Computed values

tetragonal Sc4FeAl3 intermetallic (space group P4/mmm, no. 123) was studied in r2SCAN-L, where its DOS near E_F (about ±0.4 eV) equals 0.413 states/eV per atom.
orthorhombic K2MnSe2 (potassium manganese selenide) (space group Ibam, no. 72) was studied in r2SCAN (remark: not the ground state), where its calculated maximum gap around the Fermi energy equals 1.915 eV and its calculated energy gap between occupied and unoccupied states equals 1.915 eV.
Within r2SCAN, tetragonal CuAg2PS4 (space group I-4, no. 82) is found to have a lattice parameter a of 5.639 Å and a c of 9.995 Å.
Within HSEsol+SOC, cubic PdHg intermetallic (space group P2_13, no. 198) is found to have a DOS near E_F (about ±0.2 eV) of 0.329 states/eV per atom.
Within OFR2, P substituting for N in ScZrN (space group P3m1) (1 in 9) (remark: doubtful: it includes the strain energy of another functional's geometry) is found to have a ΔE_sub of 2.02 eV.
Hf substituting for Ti in tetragonal BaTiO3 (space group P4mm) (25% Hf) was studied in PBEsol, where its calculated maximum gap around the Fermi energy equals 2.102 eV and its calculated energy gap between occupied and unoccupied states equals 2.102 eV. Experiment gives BaTiO3 (P4mm) a band gap of 3.3 eV (n-type).
Within HSE06, a Pd-for-Sb substitution (Pd_Sb) in enargite-type Cu3SbS4 (on 1 of 4 sublattice sites) is found to have a DOS near E_F (about ±0.4 eV) of 0.180 states/eV per atom.
A Cd-for-Mg substitution (Cd_Mg) (next to 12 Mg) in hexagonal Mg14YMn intermetallic (space group P-6m2, no. 187) (on 1 of 42 sublattice sites) was studied in PBEsol, where its lattice parameter a equals 6.399 Å, its c equals 10.11 Å, its average nearest-neighbor distance at the 12-coordinate dopant site equals 3.151 Å and its atomic volume change ΔΩ/Ω_0 equals -0.366 %.
Within r2SCAN, tetragonal BaLaTi2O6 (barium lanthanum titanium oxide) (space group P4/mmm, no. 123) is found to have a DOS near E_F (about ±0.4 eV) of 0.281 states/eV per atom.
Pu2AsP (space group P4/mmm) was studied in HSE06, where its calculated band gap equals 0.00 eV.
A (100)-oriented surface of tetragonal Pd2CuIn intermetallic (space group I4/mmm, no. 139) (t_film = 4.1 Å) was studied in optB88-vdW, where its calculated band gap equals 0.00 eV.
The (110) surface of Mg2ZrTi (space group P4mm) (6.3 Å film) was studied in WC (remark: doubtful: it includes the strain energy of another functional's geometry), where its specific surface energy equals 1.38 J/m2.